First-principles data

Mo (110), bare, reaction [CH3O3S]* + MoO2Cl2 → Cl* + [CH3O3S]MoO2Cl* at a full inhibitor layer of methanesulfonic acid (bound by MeSO3H → CH3SO3* + ½ H2; 5.9 per nm²), A = 1.54 nm² per cell by optB88-vdW//r²SCAN+rVV10 (remark: not checked against measurements; a product has no bond to the surface, and might desorb) -> ΔE_r for forming the adsorbed products from the non-interacting reactants -0.43 eV
amorphous Si₃N₄ with 4.3 NH₂ and 4.3 NH per 100 Å² of surface, reaction Ru(C6H6)(chd) → Ru(C6H6)* + chd (Ru(C6H6)(chd) = (benzene)(1,3-cyclohexadiene)ruthenium) at a full inhibitor layer of acetic acid (bound by AcOH + NH2* → C2H3O2* + NH3; 4.3 per nm²), A = 1.16 nm² per cell by rev-vdW-DF2//r²SCAN+rVV10 (remark: not checked against measurements; its edge-sharing tetrahedra may be unusually reactive; one patch of a glass that a learned potential made; the slab has a lower form) -> reaction energy from the separated reactants to the separated products 2.47 eV
CHOH* -> HCO* + H* on γ-TiAl(110) with Al termination by optB88-vdW//rev-vdW-DF2 (remark: not checked against measurements) -> Δ_rE for separately adsorbed species -1.44 eV
SrTiO₃ with an amorphous structure, reaction Ti-O + H2O → Ti-OH + H-O of one molecule with one Ti-O bond, local geometry of one site picked for a low-energy final state: 1.96 Å bond from the attacked Ti (5 O ligands) to the leaving O (bound to 2 Ti and 1 Sr, angles to the bond 103° and 121°) by rev-vdW-DF2 on r²SCAN+rVV10 geometries (remark: the same calculation in r2SCAN+rVV10 missed its lab check on reaction energies; a learned potential made the glass; other bonds change too; the search is unsure in glasses with a metal; the attacked bond doesn't fully break) -> Δ_rE relative to the infinitely separated molecule and glass, negative if exoergic -1.15 eV
Al(CH₃)₂Cl(a) → Al(CH₃)₂(a) + Cl(a) on the Rh(211) facet by r²SCAN+rVV10//rev-vdW-DF2 (remark: this method puts whole depositions too far uphill; the slab's lower magnetic state isn't used) -> Δ_rE for separately adsorbed species -0.69 eV
α-cristobalite SiO2(101) with 4.9 single silanols per nm², reaction O-MoCl4* + AlEt3 → O-MoEtCl3* + AlEt2Cl (ligand swap with a co-reactant; following O-H* + MoCl5 → O-MoCl4* + HCl; the grafted Mo is bonded to one O of the surface), 1.63 nm² cell by rev-vdW-DF2//r²SCAN+rVV10 (remark: not checked against measurements) -> reaction energy from separated reactants to separated products -0.87 eV, energy of reaction from isolated reactants to isolated products, at the best site identified -0.94 eV, energy of reaction from isolated reactants to adsorbed products, before any product desorbs -2.03 eV, E_des of the gaseous product 1.16 eV
the reaction P2* → 2 P* on Al-terminated RuAl(100) by r²SCAN+rVV10//rev-vdW-DF2 (remark: not checked against measurements) -> Δ_rE for separately adsorbed species -1.29 eV
clean Si(001)-2×1 at an in-plane strain of −3.0%, reaction 2 P (top layer) → P2(g) + a dimer vacancy (desorption of a group V dimer) at the two atoms of one dimer (bare P and bare P), A = 2.22 nm² per surface cell by r²SCAN+rVV10 (remark: not checked against measurements) -> energy change of reaction, final state = separated products 4.48 eV
Ge(100)-(2×1), with one Cl on each dimer atom, etch step (*Ge)GeCl3 → *GeCl + GeCl2(g) (GeCl2 leaving; once the site has reacted with 2 HCl), 1.28 nm² cell by RPBE//r²SCAN+rVV10 (remark: r2SCAN+rVV10 missed its lab check on desorption; includes the strain of a crowded layer) -> ΔE_rxn including desorption of the products -0.89 eV, desorption energy (E_des) of the gas-phase product -0.31 eV
reaction Ti(CH3CH(CH3)O)3(CH3C(CH3)O)* → Ti(CH3CH(CH3)O)3* + CH3C(CH3)O* on Al-terminated Al3Ti(110) by r²SCAN+rVV10//rev-vdW-DF2 (remark: this method puts whole depositions too far uphill) -> Δ_rE for separately adsorbed species 0.67 eV
α-AlF3(01-12) at its fivefold site, ligand transfer F* + TiCl4 → Cl* + TiFCl3, which hands Cl to a top Al atom (originally bonded to 5 F), 1.92 nm² cell by rev-vdW-DF2//r²SCAN+rVV10 (remark: not checked against measurements; the ligand ends on another atom) -> reaction energy from the separated reactants to the separated products 0.14 eV, desorption energy (E_des) of the gas-phase product 0.32 eV
the reaction SiF3I* → SiF3* + I* on Ru/Si-terminated CsCl-type RuSi(110) by optB88-vdW//rev-vdW-DF2 (remark: not checked against measurements) -> Δ_rE for separately adsorbed species -1.44 eV